r²SCAN+rVV10, averaged at 300 K gives LiLaSiS4 [Ama2] a mean hole mass of 1.35 mₑ.
In the lab, AuCl (I41/amd) shows a formation enthalpy of -34.7 kJ/mol (298.15 K). vdW-DF-cx predicts that the gold chloride AuCl [Cmme] has an energy of formation of -0.21 eV/atom.
r²SCAN+rVV10 gives RbBSe$_3$ [P2$_1$/c] a calculated band gap of 1.83 eV.
r²SCAN+rVV10 gives the cesium manganese phosphide CsMnP [P4/nmm] (remark: or more) a hole mass in the heaviest direction of 50 mₑ.
In experiments on GeTe (R3m), the refractive index is 6. an independent-particle absorption spectrum (r²SCAN+rVV10, shifted to HSE06's gap) predicts that GeTe [Cmc2$_1$] has a birefringence at 589 nm of 2.559, a refractive index at 589 nm of 5.51 and a calculated height of the onset of absorption above the band gap of 0.44 eV.
r2SCAN predicts that Y3Pd [Pnma] has a net moment of 0.18 μB/atom.
r2SCAN gives Ba$_2$SrNbO$_5$(OH) [P1] an energy of formation of -2.86 eV/atom.
r2SCAN gives the lithium copper selenide LiCuSe [Pca2$_1$] an energy of formation of -0.71 eV/atom.